Computed values

| Crystal | Symmetry | System | Method | Remark | Electron effective mass m* [mₑ] | observed |
|---|---|---|---|---|---|---|
| tetragonal K3TaO8 | I-42m | (001) in-plane biaxial strain of +0.8% | SCAN | - | 1.51 | - |
| monoclinic InAuS3 | Cc | (001) in-plane biaxial strain of +0.75% | AM05 | - | 0.74 | - |
| trigonal Ba3ZrPb2O9 | P-3m1 | - | r2SCAN meta-GGA | - | 0.24 | - |
| tetragonal ordered SrZr0.5Ti0.5O3 | I4/m | uniaxial strain ε = -0.75% along [110] | rev-vdW-DF2 | doubtful | 0.74 | - |
| monoclinic ordered Sn0.125Ge0.875Se | Cm | biaxially strained by +2.4% in the (001) plane, cell otherwise fixed | r2SCAN+rVV10 | doubtful: the k-points may have missed a band edge, or a crossing of bands | 0.67 | - |
| MgSb2O6 | Cmmm | - | PBE+D3(BJ) | - | 0.22 | - |
| CrO | P42/mmc | +1.6% biaxial strain in the (001) plane, other dimensions held | SCAN | - | 0.92 | - |
| Cd3TeO6 | P21/c | +1% biaxial strain in the (001) plane | DFT (PBEsol) | - | 0.16 | - |
| wurtzite AlSb | P6_3mc | (0001) in-plane biaxial strain of +2.25% | AM05 | - | 0.15 | unstrained AlSb (F-43m): electron mass 0.3 m_e (mean value) |
| tetragonal ScNbO4 | P-4m2 | - | DFT (PBEsol) | doubtful | 0.60 | - |
| W4Se7Te | Cm | - | DFT-LDA | doubtful | 0.44 | - |
| orthorhombic HfSi2N4 | Imma | - | r2SCAN+rVV10 | - | 0.38 | - |
| rhombohedral AlInO3 | R32 | cell parameters taken from ScInO3 | DFT (PBEsol) | - | 0.19 | - |
| Cu2ScGaO4 | P-3m1 | - | rSCAN | - | 0.48 | - |
| trigonal Sc2Ge2Te5 | P-3m1 | at a pressure of 6 GPa | GLLB-SC | - | 0.42 | - |
| Li4Br3Cl | Pm-3m | +3.38% shear strain between [001] and [110] | r2SCAN meta-GGA | - | 0.39 | - |
| hexagonal ordered Sn0.5Si0.5C | P6_3mc | shear strain of +4.5% between the [1-100] and [0001] directions | r2SCAN meta-GGA | doubtful | 0.31 | - |
| Li2TaNbO6 | R3 | - | DFT (PBE) | doubtful | 2.67 | - |
| tausonite (SrTiO3) | - | at a pressure of 5 GPa | rSCAN | - | 0.58 | SrTiO3 (Pm-3m): electron mass 1.3 m_e (density-of-states, degenerate n-type, Schottky barrier tunnelling) |
| Ruddlesden-Popper Sr2SnO4 | I4/mmm | - | DFT (PBEsol) | - | 0.35 | - |
| rhombohedral ordered Al0.5In0.5GaO3 | R3 | - | LDA (VWN) | - | 0.25 | - |
| orthorhombic ScB6N7 | Fmm2 | cell parameters taken from AlB6N7 | PBE+D3(BJ) | - | 0.73 | - |
| cubic HgSO4 | F-43m | at a pressure of 8 GPa | TPSS | - | 0.47 | - |
| tetragonal MgPbO2 | P4mm | - | rev-vdW-DF2 | - | 0.64 | - |